{"formula": "Ni4Pt5CoFe2", "sg": "P1", "xc": "EAM (force field)", "compression modulus [GPa]": 199}
{"formula": "SnGeO3", "sg": "R-3", "xc": "MS-B86bl", "computed Eg [eV]": 2.26}
{"formula": "Rh4Pt5Zn", "sg": "P4/mmm", "xc": "PBEsol", "wavenumber of the lowest-lying optical phonon at the Brillouin zone centre (negative if imaginary) [cm⁻¹]": 41.95}
{"formula": "Te2As2S", "sg": "P-1", "case": "sheet, 1 layer", "xc": "LDA", "computed Eg [eV]": 0.35}
{"formula": "V2Co4SiGe3", "sg": "Amm2", "xc": "HSE06", "remark": "doubtful: the cell isn't fully relaxed", "computed Eg [eV]": 0.00}
{"formula": "InGa3P3Sb", "sg": "Pm", "case": "Si substituting for In, 1 in 4", "xc": "LDA", "remark": "doubtful", "energy of substitution [eV]": 0.33}
{"formula": "PdRu4Ti5", "sg": "P4/mmm", "xc": "PET-OMat-S (machine-learned potential)", "formation energy from the elements [eV/atom]": -0.69}
{"formula": "CdK4P2", "sg": "R-3m", "xc": "PBEsol+D3(BJ)", "cell volume per atom [Å³/atom]": 32.9}
{"formula": "AuMgBa2", "case": "(110) film, about 8 Å thick, orientation given in the ordered crystal's axes, with silver in place of the outermost gold", "xc": "PBEsol", "work function Φ [eV]": 2.51}
{"formula": "Nb2TaHfS8", "case": "Se_S (next to 2 Nb and 1 Ta) in a sheet, 1 in every 24 substituted", "xc": "HSE06", "remark": "doubtful: it includes the strain energy of another functional's geometry", "energy of substitution [eV]": 0.29}
{"formula": "In3Rh2", "sg": "P-3m1", "case": "(0001)-oriented surface, d_slab = 5.5 Å", "xc": "r²SCAN+SOC", "specific surface energy [J m⁻²]": 1.07}
{"formula": "chalcopyrite CuBSe2", "sg": "I-42d", "case": "substitutional Zn impurity at the B site, 1 out of 8", "xc": "r2SCAN", "energy of substitution [eV]": -0.91}
{"formula": "Pb3ZnZr5", "sg": "P63/mcm", "xc": "PBEsol", "cell volume per atom [Å³/atom]": 21.3}
{"formula": "AgBO2", "sg": "C2/c", "case": "(001)-oriented surface, d_slab = 9.5 Å", "xc": "LDA", "electron affinity [eV]": 4.76}
{"formula": "Hg6Cd3ZnS4Te6", "sg": "Pm", "xc": "PET-OMat-S+D3(BJ) (machine-learned potential)", "formation energy from the elements [eV/atom]": -0.26}
{"formula": "VRu4Ge3", "sg": "I4/mmm", "xc": "r²SCAN+D3(BJ)-ATM", "remark": "doubtful", "DOS spin polarization near EF [%]": 60.14}
{"formula": "PtLa6Se5", "sg": "C2/m", "case": "neutral O_i, 36 atoms per supercell", "xc": "HSE06", "electronic density of states near the Fermi level (within about 0.4 eV) [states/eV per atom]": 0.439}
{"formula": "Sn3TaS6Se2", "case": "sheet", "xc": "HSEsol", "electronic density of states near the Fermi level (within about 0.4 eV) [states/eV per atom]": 0.125}
{"formula": "ZnRb2AsH", "sg": "P21/m", "case": "(010)-oriented surface, d_slab = 8.4 Å", "xc": "r²SCAN+SOC", "computed Eg [eV]": 1.33}
{"formula": "WMoO6", "sg": "Pm", "case": "sheet, 2 layers", "xc": "rev-vdW-DF2", "remark": "doubtful", "ionization energy [eV]": 7.87}
{"formula": "GaAu2Zr", "case": "(110) film, ~9 Å thick", "xc": "r2SCAN", "work function Φ [eV]": 4.68}
{"formula": "AlGa4As4Sb", "sg": "R3m", "case": "(11-20)-oriented surface, d_slab = 8.1 Å", "xc": "optPBE-vdW", "computed Eg [eV]": 0.98}
{"formula": "AgCo", "sg": "P-3m1", "case": "Au_Ag (site 3 of 3), x_Au = 4.17%", "xc": "TM", "electronic density of states near the Fermi level (within about 0.4 eV) [states/eV per atom]": 0.753, "DOS spin polarization near EF [%]": -56.56, "net μ_spin per cell [μ_B]": 40.14, "maximum spin magnetic moment on a single atom [μ_B]": 1.801}
{"formula": "Al4NPAs2", "sg": "I-42m", "xc": "AM05", "cell volume per atom [Å³/atom]": 18.5}
{"formula": "SrW2O6", "sg": "C2/m", "case": "(010) surface, 4.4 Å film", "xc": "v2-sregTM", "ionization energy [eV]": 6.38}
{"formula": "GeSiO4", "sg": "Cmmm", "case": "(010)-oriented surface, d_slab = 15.3 Å", "xc": "HSEsol", "electron affinity [eV]": 4.60}
{"formula": "GaV2C", "sg": "R-3m", "xc": "PET-MAD-S 1.6 (machine-learned potential)", "cell volume per atom [Å³/atom]": 11.9}
{"formula": "In2V3HfC2", "sg": "P3m1", "case": "(11-20)-oriented surface, d_slab = 4.6 Å", "xc": "HSE06", "electronic density of states near the Fermi level (within about 0.2 eV) [states/eV per atom]": 0.170}
{"formula": "ZrHfN2", "sg": "P-6m2", "case": "W_Zr, 1 in every 9 substituted", "xc": "HSE06", "electronic density of states near the Fermi level (within about 0.4 eV) [states/eV per atom]": 0.214}
{"formula": "AlCuSTe", "sg": "Cc", "case": "Bi_Te, 1 in every 8 substituted", "xc": "r²SCAN+D3(BJ)", "net μ_spin per cell [μ_B]": 1, "maximum spin magnetic moment on a single atom [μ_B]": 0.199}
{"formula": "rhombohedral BiAlO3", "sg": "R3c", "case": "Fe substituting for Al, 1 in 8", "xc": "r2SCAN", "computed largest energy gap near the Fermi level [eV]": 2.012, "computed gap between the highest occupied and lowest unoccupied levels [eV]": 2.012}
{"formula": "CaIn2Ir4Ge4", "sg": "I-42m", "case": "(100) surface, 10.3 Å film", "xc": "vdW-DF3-opt1", "work function Φ [eV]": 4.73}